First-principles data

Formula & Symmetry & Case & Method & Remark & Result \\
\hline
solid C3H9BF3P (SMILES C[P+](C)(C)[B-](F)(F)F) & - & 2 formula units per primitive cell of the P21/m molecular crystal & r2SCAN-D4//rev-vdW-DF2 & the same calculation in rev-vdW-DF2 missed its lab check on differences between like compounds & sublimation energy excluding zero-point and thermal contributions 98.8 kJ mol⁻¹; molar enthalpy of sublimation at T = 298 K 92.2 kJ mol⁻¹; D4 London dispersion contribution to the sublimation energy (no vibrations) 33.0 kJ mol⁻¹ \\
wurtzite ZnO(0001) film sandwiched between N-terminated ZrN(111) electrodes under short-circuit conditions & - & 8 cation layers, mismatch taken up by straining the rock-salt ZrN, abrupt interfaces, no domain walls & r2SCAN+rVV10 & the same calculation in HSE06 missed its lab check; carriers spilled into the film in r2SCAN+rVV10, so barriers and fields reflect a pinned band edge, not the interface & electron barrier height for polarization directed away from the interface 1.41 eV; n-type Schottky barrier with polarisation pointing towards the interface -0.04 eV; hole injection barrier at the electrode from which the polarization points away -0.21 eV; hole barrier Φh at the interface with positive bound polarization charge 1.23 eV \\
Ir(100) with adsorbed CHCHCCH(O)CH2CH2CC & - & - & rev-vdW-DF2 & - & shortest C-Ir distance (adsorbate C, surface Ir) 1.98 Å; shortest O-Ir distance (adsorbate O, surface Ir) 2.10 Å; longest carbon-carbon bond length in the adsorbate 1.56 Å; d_C–O of the adsorbed species 1.45 Å \\
non-crystalline In-Ga oxide of metal composition In:Ga = 2:1 & - & O atom (bonded to 2 In and 1 Ga; 1.50 Å from the defect) at interstitial H (charge -1; as a hydroxyl; nearest metals Ga at 2.4 Å, In at 2.5 Å, In at 2.7 Å, In at 2.7 Å and In at 2.8 Å) & r²SCAN & not checked against measurements; a learned potential made the glass; metals trap two of the electrons, and in HSE06 such forms are almost never as stable as charge +1; without the cell's charged background, about 0.2 eV higher per unit of positive charge; with the core hole its sign may differ & O 1s binding energy shift without final-state effects, relative to the O average in the defect-free film 0.05 eV; O 1s binding energy shift without final-state effects, relative to the same atom in the absence of the defect 0.17 eV \\
ordered GeSe0.75S0.25 & P-1 & Sr substitutional on Ge, ordered alloy, 2i site coordinated by 1 S and 2 Se, mean distance 2.53 Å & DD-RSH-CAM & - & stable dopant charge state q (the only one) 0.00 e \\
MgO & Fm-3m & B on Mg's site next to Na on Mg's site, charge 0, atom: B with 3 O at 1.40 to 1.43 Å, 2 Mg at 2.43 to 2.44 Å and 1 Na at 2.44 Å, part of the defect & r2SCAN ΔSCF & such values missed their lab check, which had only other elements & B 1s XPS chemical shift vs. B on the Mg site (q = +1) -0.64 eV; B 1s initial-state CLS vs. B_Mg (q = +1) -0.68 eV; final-state screening term in ΔEB(B 1s) relative to B_Mg(q = +1) 0.04 eV \\
non-crystalline In-Ga oxide of metal composition In:Ga = 3:1 & - & In atom (bonded to 5 O at 2.00 to 2.25 Å), pristine, quenched model 5 & r²SCAN & such values missed their lab check, which had only other elements; a learned potential made the glass & ¹¹⁵In NMR quadrupolar coupling parameter C_Q 322 MHz; electric field gradient asymmetry parameter 0.83 \\
diamond-cubic germanium & - & H interstitial, at the measured lattice, charge 0, spin 1/2, about D3d symmetry, nucleus: Ge with 4 Ge at 2.45 Å, 6.95 Å from the atom with the most spin, mean of 6 alike & DD-PBE0 on HSE06 geometries & this charge is never the stable one; probably depends on the cell's size; the isotropic part lacks core polarization & ⁷³Ge isotropic HF parameter a -5.96 MHz; anisotropic ⁷³Ge hyperfine coupling constant b (A∥ = a + 2b) -0.04 MHz \\
(101) surface of α-cristobalite SiO2 with a single-silanol density of 4.9 nm⁻² & - & C atom (in C7H14HfN3; bonded to H, 2 C and Hf; one of 5 alike) of the adsorbed product of the step O-Hf(C5H5)(NMe2)2* + N2H4 → O-Hf(C5H5)(NMe2)(NHNH2)* + HNMe2 (earlier: HfCp(NMe2)3 binds at O-H and loses NMe2 as HNMe2), at a coverage of 0.61/nm² & HSE06 ΔSCF on r2SCAN+rVV10 geometries & its lab check passed, but had no case like this; the product may have lower forms & C 1s BE (vs. E_vac of the adsorbate-free surface, one-point calibration to experiment) 290.63 eV \\
ZnInGaO4 & R3m & Ba on In's site, ordered model, charge -1, no free-carrier scattering, 1e20 defects/cm³ & r2SCAN + T-matrix and Boltzmann transport & this method missed its lab check on dopants that give free carriers; the real, disordered material conducts heat much less well & mean inverse phonon lifetime at 0.5 THz from the defect mass difference alone 0.00062 ns⁻¹; mean inverse phonon lifetime at 1 THz from the defect mass difference alone 0.010 ns⁻¹; mean inverse phonon lifetime at 1.5 THz from the defect mass difference alone 0.062 ns⁻¹; mean inverse phonon lifetime at 2 THz from the defect mass difference alone 0.24 ns⁻¹; mean inverse phonon lifetime at 3 THz from the defect mass difference alone 5.8 ns⁻¹; mean inverse phonon lifetime at 4 THz from the defect mass difference alone 4.8 ns⁻¹ \\
wurtzite aluminium nitride & - & complex of a Be substitutional on Al and a H interstitial, spin-polarized, total moment 1 μB at charge state -1 and 0 μB at charge state -2 & r²SCAN & one charge is never the lowest (negative U); the pair isn't bound at some charges; from an extrapolated curve; such barriers missed their lab check, and real ones can be far lower & classical barrier to hole trapping by the defect in charge state -2, from configuration-coordinate curves 0.76 eV \\
C & Fd-3m & S on C's site, charge +1, spin 1/2, about C3v symmetry, nucleus: C with 4 C at 1.54 to 1.56 Å, 2.94 Å from the atom with the most spin, mean of 3 alike & HSE & - & smallest-magnitude principal component of the carbon-13 HFC tensor 26.6 MHz; intermediate-magnitude principal value of the ¹³C hyperfine tensor 26.9 MHz; largest-magnitude principal value of the ¹³C hyperfine tensor 29.4 MHz; core polarisation term of the ¹³C isotropic HFCC 0.24 MHz \\